Simulation summary

r2SCAN meta-GGA predicts that the (11-20) surface of ZnGe(SO4)3 [R3c] has an ionization energy of 8.20 eV.